At the WC level, Ca<sub>4</sub>Cl<sub>5</sub>F<sub>3</sub> (Pm) shows an electron effective mass m* of 1.12 mₑ.
According to PET-MAD-S 1.6 (machine-learned potential), B20 RuGe has a ΔH<sub>f</sub> of -0.3 eV per atom.
At the rMS-RPBEl level, TaAuNi<sub>2</sub> (I4/mmm) shows an average DOS within approximately ±0.2 eV of the Fermi level of 0.985 states/eV per atom and a Fermi velocity averaged over the Fermi surface of 1.876 10⁵ m/s.
At the EV93 level, AlB2-type MnB2 (P6/mmm) shows a magnetic moment per atom of 0.0 μ_B/atom. Measurements on it find a saturation moment per atom of 0.0833 μB (AlB2 type, bulk magnetic measurements).